Formula; Space group; Case; Functional; Remark; Result
(0 0 1) Pb3S2Br2 surface; C2/m, no. 12; 7.6 Å thick; DFT-LDA; -; ionization energy 5.8 eV
Cu2Ge3O8; C2/m, no. 12; -; DFT (PBEsol); not the ground state; volume 10 Å³ per atom
GaB2P3; P3m1, no. 156; -; HSE06 hybrid DFT; -; "computed widest gap near the Fermi level 0.525 eV; computed gap between filled and empty levels 0.525 eV"
Sn2HgSe3 (tin mercury selenide); C2/c, no. 15; Te replacing Se (Te_Se) (4-fold site), substitution level 1/12; DFT (PBEsol); -; substitution energy 0.3 eV
Au2SnBi intermetallic; P-6m2, no. 187; Si replacing Bi (Si_Bi), substitution level 1/8; r2SCAN meta-GGA; -; substitution energy 0.4 eV
TiZrHfTe4Se2; Cm, no. 8; -; r2SCAN+D3(BJ); -; formation energy -1.1 eV per atom
Rb2SrCaAs2 (rubidium strontium calcium arsenide); P-4m2, no. 115; Si replacing As (Si_As), substitution level 1/8; AM05; doubtful: differences from other cells or methods may come from unequal k-meshes, smearings or other settings; largest spin moment on one atom 0.192 μB
NbBaP2O8; C2/m, no. 12; neutral O interstitial (O_i), simulation box of 36 atoms; HSE06 hybrid DFT; -; density of states within about 0.4 eV of the Fermi level 0.106 states/eV per atom
SrPtGa intermetallic; P-6m2, no. 187; neutral N interstitial (N_i), simulation box of 24 atoms; r2SCAN meta-GGA; -; largest shift of a host atom 0.324 Å
PtAgO2 (platinum silver oxide); P2/m, no. 10; -; r2SCAN meta-GGA; -; mean distance from Pt to its 4 nearest neighbours 2.029 Å
WRh2Al; P4/mmm; neutral Rh vacancy, 32-atom cell; r2SCAN meta-GGA; -; "mean outward shift of the defect site's first shell of neighbours -0.037 Å; largest shift of a host atom 0.078 Å"
W6Mo; Fmmm; -; PET-OMat-S (machine-learned potential); -; formation energy 0.0 eV per atom
(1 1 0) Sc2SbTe surface; P4/mmm, no. 123; 11.6 Å thick; r2SCAN meta-GGA; -; work function 3.6 eV
Au2Ga2Sb (gold gallium antimonide); P6_3/mmc, no. 194; neutral Sb vacancy (V_Sb), simulation box of 30 atoms; vdW-DF3-opt2; -; density of states within about 0.4 eV of the Fermi level 0.359 states/eV per atom
TiNb2Ru3 intermetallic; P-3m1, no. 164; -; r2SCAN+SOC; -; density of states within about 0.2 eV of the Fermi level 1.246 states/eV per atom
Zr5Ru6Al intermetallic; Immm, no. 71; neutral Ru-on-Zr antisite defect (Ru_Zr) (site 3 of 3), simulation box of 24 atoms; rSCAN; -; density of states within about 0.4 eV of the Fermi level 0.466 states/eV per atom